compound & space group & system & theory & remark & result \\
\hline
Nb5WC3 & P3m1 & Zr substituting for W, 1 in 4 & HSE06 & - & N(E) within ~0.4 eV of EF 0.293 states/eV per atom \\
L12 ScAl3 & - & Sc(Al) (q = 0) defect, simulation box of 32 atoms & rev-vdW-DF2 & - & N(E) within ~0.4 eV of EF 0.381 states/eV per atom \\
Ag5PdAl & No. 1 & - & r2SCAN-L & - & N(E) within ~0.4 eV of EF 0.312 states/eV per atom \\
Pt7Cu & No. 225 & Pb(Cu) defect, 1-in-4 replacement & r²SCAN & - & N(E) within ~0.4 eV of EF 1.073 states/eV per atom \\
LuCoH3 & No. 63 & V(H) (q = 0) defect (4-fold site), simulation box of 30 atoms & r²SCAN & - & N(E) within ~0.4 eV of EF 0.199 states/eV per atom \\
CaMg6In4 & P-6m2 & - & r²SCAN & - & N(E) within ~0.4 eV of EF 0.338 states/eV per atom \\
Nb3S4 & P63/m & Al substituting for Nb, 1 in 12 & LDA & - & N(E) within ~0.4 eV of EF 0.362 states/eV per atom \\
NiAg11Sn4 & No. 25 & Bi(Sn) defect (site 1 of 4), 1-in-8 replacement & LDA & - & N(E) within ~0.4 eV of EF 0.332 states/eV per atom \\
CoNi2Ga3 & No. 123 & Mn(Co) defect, 1-in-4 replacement & r²SCAN & - & N(E) within ~0.4 eV of EF 0.430 states/eV per atom; electron spin polarization in an energy window around EF -16.91 %; total spin moment per cell 6.986 Bohr magnetons; maximum local spin moment 3.491 Bohr magnetons \\
LaAuZn2In & I-4m2 & Mg substituting for In, 1 in 5 & PBEsol & - & N(E) within ~0.4 eV of EF 0.659 states/eV per atom \\
MgSc2Ni & No. 123 & - & r2SCAN+rVV10 & - & N(E) within ~0.4 eV of EF 0.699 states/eV per atom \\
Nb2W2S5Te3 & No. 156 & - & r2SCAN+D3(BJ)-ATM & - & N(E) within ~0.4 eV of EF 0.451 states/eV per atom \\
Hf2Nb3MoN6 & Amm2 & - & r²SCAN & - & N(E) within ~0.4 eV of EF 0.326 states/eV per atom \\
HfTa3C4 & No. 139 & - & BEEF-vdW & - & N(E) within ~0.4 eV of EF 0.290 states/eV per atom \\
HfTi2B4 & No. 71 & - & HSE06 & - & N(E) within ~0.4 eV of EF 0.237 states/eV per atom \\
ScMn2Ga4 & I4/mmm & Hf substituting for Sc, 1 in 4 & PBEsol & - & N(E) within ~0.4 eV of EF 0.583 states/eV per atom; electron spin polarization in an energy window around EF 6.85 %; total spin moment per cell 14.83 Bohr magnetons; maximum local spin moment 2.108 Bohr magnetons \\
V3Mo & No. 225 & v(Mo) (q = 0) defect, simulation box of 32 atoms & HSE12 & - & N(E) within ~0.4 eV of EF 0.982 states/eV per atom \\
TiRu3P2 & No. 26 & V(Ru) (q = 0) defect (site 2 of 3), simulation box of 24 atoms & r²SCAN & - & N(E) within ~0.4 eV of EF 0.550 states/eV per atom \\
Ga7Al3 & P-1 & - & HSE06 & doubtful & N(E) within ~0.4 eV of EF 0.307 states/eV per atom \\
UPd5Al2 & Fmmm & - & PBEsol & - & N(E) within ~0.4 eV of EF 0.991 states/eV per atom; electron spin polarization in an energy window around EF 74.13 %; maximum local spin moment 1.882 Bohr magnetons \\
6R-TaS2 & - & Mg(Ta) defect (site 1 of 2), 1-in-8 replacement & HSE06 & - & N(E) within ~0.4 eV of EF 0.297 states/eV per atom \\
Ti3Pd3Ge2Si & P-62m & - & PBEsol & doubtful: the average over energy may be far from the value at the Fermi level itself, and can even change the other way & N(E) within ~0.4 eV of EF 0.649 states/eV per atom \\
Sr8Cu7Pd & No. 187 & large pair separation & HSE06 & - & N(E) within ~0.4 eV of EF 0.491 states/eV per atom \\
ScTiPd6 & No. 123 & Pd(Ti) (q = 0) defect, simulation box of 32 atoms & r2SCAN+rVV10 & doubtful & N(E) within ~0.4 eV of EF 0.724 states/eV per atom \\
Sc2PdCu & No. 225 & V(Cu) (q = 0) defect, simulation box of 32 atoms & MS0 & - & N(E) within ~0.4 eV of EF 0.662 states/eV per atom \\
Ti6CuGa2 & No. 189 & - & r²SCAN & - & N(E) within ~0.4 eV of EF 1.049 states/eV per atom; modulus of rigidity (Hill average) 71.39 GPa; Young's modulus E in the Hill approximation 181.5 GPa; C11 226.6 GPa; C12 92.39 GPa; C13 90.26 GPa \\
Y2BiO2 & No. 139 & - & r²SCAN & - & N(E) within ~0.4 eV of EF 0.117 states/eV per atom \\
Nb3Mo & No. 123 & V(Nb) (q = 0) defect (next to 8 Nb), simulation box of 32 atoms & PBEsol & - & N(E) within ~0.4 eV of EF 1.043 states/eV per atom \\
Mo3Cr13 & No. 38 & Fe(Cr) defect (site 3 of 7), 1-in-26 replacement & LDA & - & N(E) within ~0.4 eV of EF 1.065 states/eV per atom; electron spin polarization in an energy window around EF 6.23 %; total spin moment per cell 2.288 Bohr magnetons; maximum local spin moment 1.831 Bohr magnetons \\
Sr5Pb3F & No. 69 & In(Pb) defect (9-fold site), 1-in-12 replacement & PBEsol & - & N(E) within ~0.4 eV of EF 0.597 states/eV per atom \\
CaAu10Cu2 & No. 2 & V(Au) (q = 0) defect (12-fold site), simulation box of 26 atoms & OFR2 & - & N(E) within ~0.4 eV of EF 0.287 states/eV per atom \\
NbCr4Ga & No. 216 & Cr(Ga) (q = 0) defect, simulation box of 24 atoms & PBEsol & - & N(E) within ~0.4 eV of EF 0.784 states/eV per atom; electron spin polarization in an energy window around EF 6.20 %; total spin moment per cell 1.018 Bohr magnetons; maximum local spin moment 1.137 Bohr magnetons \\